{"formula": "Ta₃MoSi₂", "sg": "Fmm2", "case": "(110) facet, 8.7 Å film", "xc": "WC", "density of states within about 0.2 eV of the Fermi level [states/eV per atom]": 0.704}
{"formula": "AuSnSb", "sg": "F-43m", "case": "Auᵢ×, 24-atom cell", "xc": "HSE06", "density of states within about 0.4 eV of the Fermi level [states/eV per atom]": 0.310}
{"formula": "Mo₅RuAl₂", "sg": "P-4m2", "case": "Cᵢ×, 32-atom cell", "xc": "HSE06", "density of states within about 0.4 eV of the Fermi level [states/eV per atom]": 0.454}
{"formula": "IrCo₄", "sg": "I4/m", "case": "(100) facet, 8.4 Å film", "xc": "r²SCAN", "surface energy [J/m²]": 2.6}